First-principles data

| Compound | Case | Functional | Remark | Result |
|---|---|---|---|---|
| Ga-Zn-O in the amorphous phase (Ga:Zn at. ratio 1:2) | O atom (bonded to 1 Ga and 3 Zn; 3.37 Å from the defect) at an O vacancy holding one H (charge +1; as H on metal; the missing O was bonded to 2 Ga and 1 Zn; nearest metals Zn at 1.9 Å, Ga at 2.0 Å, Ga at 2.4 Å, Zn at 3.2 Å and Ga at 3.3 Å) | HSE06 on r2SCAN geometries | such values missed their lab check; a learned potential made the glass | quadrupole coupling C_Q of ¹⁷O 2.05 MHz |
| Se-doped β-Ga2O3 (C2/m, 4.17% of Ga sites substituted, 1.6×10²¹ cm⁻³) | ordered array of neutral impurities, 4 nearest-neighbor O, pure host's r2SCAN lattice, local symmetry Cs, spin-orbit coupling neglected | DFT-r2SCAN | not checked against measurements; another form is close in energy, and other methods may prefer it; other states lie between the host-like edges | calculated change in the band gap on doping (between the host-like band edges) 0.277 eV |
| clean adatom-covered Si(111)-(2×2) surface | reaction Si3H8(g) → Si3H7* + H* (dissociative adsorption; Si3H7 goes to the Si rest atom and H to the Si adatom) at an adatom and the nearest rest atom (bare Si and bare Si), 1.54 nm² surface cell | transition-state theory on HSE06-D3(BJ)//r2SCAN+rVV10 | r2SCAN+rVV10 missed its lab check on barriers; a lower path may exist | log10 of the rate of crossing the barrier in s⁻¹ (from the gas at 1 Torr, per free site, 400 °C) 1.3; log10 of the rate of crossing the barrier in s⁻¹ (from the gas at 1 Torr, per free site, 600 °C) 1.2; log10 of the rate of crossing the barrier in s⁻¹ (from the gas at 1 Torr, per free site, 800 °C) 1.2; log10 of the rate of crossing the barrier in s⁻¹ (from the gas at 1 Torr, per free site, 1000 °C) 1.2; log10 of the rate constant of crossing the barrier in s⁻¹ (from the adsorbed state, 400 °C) 7.5; log10 of the rate constant of crossing the barrier in s⁻¹ (from the adsorbed state, 600 °C) 8.5 |
| amorphous In-Zn oxide (In:Zn = 1:1) | hydroxyl's O at an O vacancy holding two H (charge +2) | r2SCAN ΔSCF | a learned potential made the glass; without the cell's charged background, about 0.2 eV higher per unit of positive charge; some sites aren't minima in HSE06; some sites include a lasting rearrangement of the glass | core-level O 1s binding-energy shift (relative to its element's mean in the defect-free film, mean over 7 sites) 1.50 eV; core-level O 1s binding-energy shift (relative to its element's mean in the defect-free film, lowest of 7 sites) 1.31 eV; core-level O 1s binding-energy shift (relative to its element's mean in the defect-free film, highest of 7 sites) 1.88 eV |